Task: estimate the DFT-r2SCAN result for As₂In₅PSb₂ (space group #44).
Answer: calculated VBM–CBM gap 0.00 eV

Q: What does DFT-HSE06 give for Ga₂Ni₅Si (space group #139)?
A: The N(E) within ~0.4 eV of EF is 0.324 states/eV per atom.

Task: estimate the N12 result for Ca3Mg2Ga4 (space group C2/m).
Answer: N(E) within ~0.4 eV of EF 0.496 states/eV per atom

Task: estimate the PBEsol+DMFT result for Fe5B2Ga (space group I4/mcm).
Answer: max. long-lived d moment (PM state) 1.339 Bohr magnetons, max. instantaneous d moment 2.117 Bohr magnetons and quasiparticle mass enhancement 3.091

Q: What does DFT-r2SCAN give for a neutral O interstitial (Oᵢ) in Bi₃CsMg₄ (space group #123) (32-atom cell)?
A: The maximum host-atom displacement Δr_max is 0.816 Å.

Task: estimate the DFT-r2SCAN result for C₄NTi₂Zr₃ (space group #44).
Answer: formation energy -1.21 eV/atom

Task: estimate the DFT-PBEsol result for the O₃VZn (001) surface (space group #2) (19.9 Å film).
Answer: ionization energy 4.71 eV

Q: What does DFT-HSE06 give for a slab cut parallel to the (110) plane of In₂MgSr₃ (about 9 Å thick, with Cd for the outermost In)?
A: The vacuum work function is 2.83 eV.

Task: estimate the DFT (LDA) result for the Br₂Li₄NNa (11-20) surface (space group #166) (3.8 Å film).
Answer: ionization energy 3.48 eV

Task: estimate the DFT (LDA) result for CuFePd₂ (space group #123).
Answer: N(E) within ~0.2 eV of EF 0.756 states/eV per atom, average electron speed at the Fermi level 3.903 10⁵ m/s, spin polarisation of the electronic states near the Fermi level -55.45 % and largest local magnetic moment (spin contribution) 2.938 Bohr magnetons

Q: What does r2SCAN+SOC give for a neutral Si monovacancy (V_Si) (site 2 of 3) in La₃Si₄Sr₃ (space group #5) (30-atom cell)?
A: The N(E) within ~0.4 eV of EF is 0.518 states/eV per atom.

Task: estimate the SG4 result for a Hg dopant on a Ga site (Hg_Ga) in Ca₃Ga₄Pt₄ (space group #121) (1 in 12).
Answer: N(E) within ~0.4 eV of EF 0.366 states/eV per atom